We ran EAM (force field) on TaWMo [Fmm2] and found that its volume is 16.4 Å³ per atom. We ran GGA-PBE on Pd5PtGa2 [I4/mmm] (remark: doubtful) and found that its density of states within about 0.4 eV of the Fermi level is 0.745 states/eV per atom. When HfZrGeTiO8 [I-4] is calculated with LDA, the volume is 10.0 Å³ per atom. We ran GGA-PBEsol on Hf2MoWO10 [Cm] and found that its volume is 13.5 Å³ per atom. When Si5GeN8 [I-4] is calculated with GGA-PBEsol, the density is 3.904 g/cm³, the mean distance to the nearest neighbour is 1.750 Å, the lattice constant a is 6.500 Å, the lattice constant c is 6.548 Å, the mean distance from Ge to its 4 nearest neighbours is 1.833 Å and the mean distance from Si to its 4 nearest neighbours is 1.750 Å. When Sn substituting for Ga (site 1 of 3) in Ga7Te10 [R32] (1 in 14) is calculated with GGA-PBE, the substitution energy is 1.03 eV. When TaS(11-20) surface [P-6m2] (thickness t = 9.8 Å) is calculated with BLYP, the density of states within about 0.2 eV of the Fermi level is 0.671 states/eV per atom. When GaCl3 [C2/m] is calculated with PBE+D3(BJ), the static dielectric constant is 7.8. We ran r²SCAN+rVV10 on TiNb2Al9 [C2/m] and found that its density of states within about 0.4 eV of the Fermi level is 0.251 states/eV per atom. We ran GGA-PBEsol on CoCu2(001) surface [I4/mmm] (thickness t = 16.5 Å) and found that its net magnetic moment is 0.55 μB per atom. We ran HSE06@PBE on neutral Vac(Se) (site 2 of 3) in a sheet of Al5Ga3Te4Se4 (32 atoms per supercell) (remark: doubtful) and found that its electron affinity is 4.03 eV. When N(O) (next to 1 Ru) in KLaRuO4 [I4mm] (25% N doping, +3% biaxial strain in the (001) plane) is calculated with GGA-PBEsol, the lattice constant a is 3.970 Å, the lattice constant c is 12.22 Å, the mean distance from the doped site to its nearest neighbour is 1.834 Å and the change in volume per atom is -0.403 %. When an atomically thin sheet of ordered PbSe0.125S0.875 is calculated with HSE06@PBE, the electron affinity is 2.62 eV. We ran GGA-PBE on ordered Sc0.5In0.5N(010) surface [C2/m] (thickness t = 8.2 Å) and found that its mean distance to the nearest neighbour is 2.186 Å, its distance between the film's outermost nuclei is 6.586 Å and its shortest distance between two atoms is 2.039 Å. When 2H-SnS2 is calculated with PBE+D3(BJ), the volume is 22.6 Å³ per atom. When CoNi2Si6(001) surface [Immm] (thickness t = 5.7 Å) is calculated with GGA-PBEsol, the density of states within about 0.2 eV of the Fermi level is 0.518 states/eV per atom. When ordered Si1.5Ge0.5C [I-4m2] is calculated with SevenNet-l3i5 (machine-learned potential) (remark: doubtful: it relaxed to a cell whose proportions differ from the given one's by over 8%), the shear modulus (Hill average) is 47.59 GPa, the Young's modulus (Hill average) is 127.0 GPa, the elastic constant C11 is 203.7 GPa, the elastic constant C12 is 45.06 GPa, the elastic constant C13 is 116.8 GPa and the elastic constant C33 is 217.3 GPa. When N(O) (next to 3 Ir) in WIr3O8 [R-3] (dopant: N, 12.5%) is calculated with GGA-PBEsol, the lattice constant a is 6.920 Å, the lattice constant c is 8.515 Å, the mean distance from the doped site to its 3 nearest neighbours is 1.934 Å and the change in volume per atom is -0.068 %. When YNi2B2C [I4/mmm] is calculated with GGA-PBEsol, the lattice constant a is 3.502 Å and the lattice constant c is 10.32 Å. Measurements on it find a = 3.52 Å (approximate). When In(Ge) in BaTiGe [P4/nmm] (25% In doping, -1.6% biaxial strain in the (001) plane) is calculated with GGA-PBE, the lattice constant a is 4.244 Å, the lattice constant c is 10.63 Å, the mean distance from the doped site to its 4 nearest neighbours is 2.789 Å and the change in volume per atom is 0.920 %. When half-Heusler TiPtGe(110) surface [F-43m] (thickness t = 4.2 Å) is calculated with PET-OMAD-S (machine-learned potential), the surface energy is 1.93 J/m². When TiGeO4 [Cmmm] is calculated with rigid-ion Morse (force field), the shear modulus (Hill average) is 146.4 GPa and the Young's modulus (Hill average) is 368.2 GPa. When TaNbO5(010) surface [Cm] (thickness t = 5.8 Å) is calculated with GGA-PBEsol, the ionization potential is 6.07 eV. We ran PET-OMAD-S (machine-learned potential) on neutral C(N) in CrMoCN [P-6m2] (32-atom simulation cell, with respect to the elemental phases) and found that its formation energy is 1.08 eV. When neutral Vac(Nb) in NbTi3Si4 [Pmmm] (32 atoms per supercell) is calculated with GGA-PBE, the density of states within about 0.4 eV of the Fermi level is 0.651 states/eV per atom. When Pd substituting for Ti (6-fold site) in HfTiO4 [Cm] (1 in 8) is calculated with HSEsol, the calculated widest gap near the Fermi level is 2.648 eV and the calculated gap between filled and empty levels is 2.648 eV. When HfTiO4 (orthorhombic, Pbcn) is measured, the optical gap is 3.42 eV (film, annealed, indirect allowed transition, XPS Hf:Ti 0.38:0.62, optical absorption). We ran optB86b-vdW on an atomically thin sheet of rucklidgeite (PbBi2Te4) [R-3m] (thickness 1 layer) and found that its electron affinity is 4.50 eV. We ran PBE+D3(BJ) on a sheet of Bi2Sb2SeSTe4 [Cm] (1 layer) (remark: doubtful) and found that its electron affinity is 4.77 eV. When AuCuSn2(10-10) surface [P-3m1] (thickness t = 14.9 Å) is calculated with GGA-PBE, the surface energy is 0.61 J/m². We ran PET-OMat-S (machine-learned potential) on Ni3Ga2Sn2(001) surface [C2/m] (thickness t = 9.8 Å) and found that its surface energy is 0.82 J/m². When LaCo2Ge2 [I4/mmm] is calculated with GGA-PBEsol, the density of states within about 0.2 eV of the Fermi level is 0.887 states/eV per atom. When the (100) surface of FeCo4 [C2/m] (3.6 Å film) is calculated with GGA-PBEsol, the density of states within about 0.2 eV of the Fermi level is 1.121 states/eV per atom, the spin polarisation near the Fermi level is -66.11 % and the largest spin moment on one atom is 2.643 μB.